DFT results

## BaSrMgSb$_2$ (No. 36)
HSE06 results
computed band gap E$_g$: 1.01 eV

## AgMn$_3$Cr$_8$S$_{16}$ (No. 160)
HSE06 results
computed band gap E$_g$: 0.00 eV

## C$_4$H$_9$NO$_2$ (No. 15)
HSE06 results
computed band gap E$_g$: 6.79 eV

## C16H22N2O4S (P1)
r2SCAN+rVV10 results
computed band gap E$_g$: 1.93 eV

## (NH$_4$)$_2$HgCl$_4$·H$_2$O (No. 55)
r2SCAN+rVV10 results
computed band gap E$_g$: 3.12 eV

## Na$_3$TeCl$_7$ (No. 8)
HSE06 results
computed band gap E$_g$: 3.68 eV

## Sr$_4$AsSe$_2$Cl (No. 139)
HSE06 results
computed band gap E$_g$: 1.90 eV

## RbBeAmF$_6$ (No. 11)
r2SCAN results
computed band gap E$_g$: 0.91 eV

## SrCaPd$_2$In$_4$ (No. 38)
r2SCAN results
computed band gap E$_g$: 0.00 eV

## Ca$_2$Ni$_3$IrAs$_4$ (No. 115)
r2SCAN results
computed band gap E$_g$: 0.00 eV

## Ni(O$_2$)Cl (No. 2)
HSE06 results
computed band gap E$_g$: 1.13 eV

## CsK2IrO2 (Pnnm)
HSE06 results
computed band gap E$_g$: 2.58 eV

## ordered Sr$_{0.5}$Ca$_{0.5}$Au$_2$ (No. 191)
HSE06 results
computed band gap E$_g$: 0.00 eV

## Rb$_2$CuICl$_3$ (No. 41)
HSE06 results
computed band gap E$_g$: 2.34 eV

## Y$_2$Te (No. 62)
HSE06 results
computed band gap E$_g$: 0.00 eV

## TaFeNi (No. 74)
r2SCAN results
computed band gap E$_g$: 0.00 eV